Calculated properties

amorphous InGaZnO4 of low density (5.24 g/cm³), Ga atom (neighbours O at 1.80, 1.82, 1.91 and 1.92 Å; nearest metal In at 3.10 Å; 4.67 Å from the defect) at an O vacancy (charge +1; the missing O was bonded to 1 In, 1 Ga and 2 Zn; nearest metals In at 1.9 Å, Zn at 2.3 Å, Zn at 2.4 Å, Ga at 2.7 Å and Zn at 3.6 Å) by LAK on r2SCAN geometries (remark: not checked against measurements; a learned potential made the glass; the isotropic part lacks core polarization; this form is never the stable one in HSE06) => A_iso(⁶⁹Ga) 84.0 MHz, gallium-69 principal hyperfine value of least magnitude 80.6 MHz, intermediate-magnitude principal value of the ⁶⁹Ga hyperfine tensor 81.1 MHz, gallium-69 principal hyperfine parameter A of largest magnitude 90.5 MHz
α-cristobalite SiO2(101) with 4.9 Q3 silanols (single Si-OH) per nm², reaction Hf-O-H* + InMe3 → Hf-O-InMe2* + CH4 (next cycle's ligand exchange; following O-H* + HfCl4 → O-HfCl3* + HCl and then O-HfCl3* + H2O → O-HfCl2(OH)* + HCl and then O-HfCl2(OH)* + H2O → O-HfCl(OH)2* + HCl and then O-HfCl(OH)2* + H2O → O-Hf(OH)3* + HCl; the grafted Hf is bonded to one O and one OH of the surface), slab model with a 1.63 nm² lateral cell by transition-state theory on rev-vdW-DF2//r2SCAN+rVV10 (remark: r2SCAN+rVV10 missed its lab check on barriers) => common logarithm of the rate constant in s⁻¹ for the adsorbed reactant to cross the barrier at 300 °C 8.1, common logarithm of the rate constant in s⁻¹ for the adsorbed reactant to cross the barrier at 400 °C 8.7